Calculated properties

Q: What does r2SCAN give for AgAl₈Ir₂Ni [C222]?
A: The theoretical band gap is 0.00 eV.

Q: What does PET-OMat-S (machine-learned potential) give for Cd₂S₃SeZn₂ [P3m1] (remark: without LO-TO splitting)?
A: The highest zone-center phonon is 310 cm⁻¹.

Q: What does PET-MAD-S 1.6 (machine-learned potential) give for W2Mo [P-3m1] (+3% biaxial strain in the (0001) plane)?
A: The lowest optical phonon at the zone centre (negative if imaginary) is 148.5 cm⁻¹.

Q: What does optB88-vdW give for AgMo₄ [Fmmm] (+3% uniaxial deformation along [010])?
A: The density of states within about 0.2 eV of the Fermi level is 0.692 states/eV per atom.

Task: estimate the PBE result for CoCu₅ [P4/mmm].
Answer: volume 11.8 Å³ per atom

Q: What does PBEsol give for Cs₂I₆InK [Fm3̄m]?
A: The theoretical band gap is 1.30 eV.

Task: estimate the PBE result for CoCuPt [I4mm].
Answer: volume 13.0 Å³ per atom

Task: estimate the MACE-MPA-0 (machine-learned potential) result for C54 TiSi2 [Fddd] (+1.5% uniaxial strain along [100], other dimensions held).
Answer: energy relative to the unstrained cell 2.536 meV/atom and uniaxial stress, positive in tension 3.798 GPa

Q: What does PBEsol give for Li2HfMoO6 [R3] (-0.5% uniaxial strain along [0001])?
A: The energy relative to the unstrained cell is 0.196 meV/atom and the uniaxial stress, positive in tension is -0.986 GPa.

Q: What does PET-OMAD-S+D3(BJ) (machine-learned potential) give for SnWO5 [Pm] (+4.5% shear strain between [001] and [010]) (remark: doubtful: the cells may differ in a second way, such as a distortion that only some of them made, so their differences needn't come from the stated change)?
A: The energy relative to the unstrained cell is 2.128 meV/atom.

Task: estimate the HSE06 result for 1T-chromium disulfide.
Answer: largest spin moment on one atom 2.703 μB

Q: What does SevenNet-l3i5 (machine-learned potential) give for HfMgO₁₂Sc₆ [C2] (-1.5% (001) biaxial strain, out-of-plane dimension fixed)?
A: The energy relative to the unstrained cell is -10.84 meV/atom and the mean in-plane stress, positive in tension is 0.308 GPa.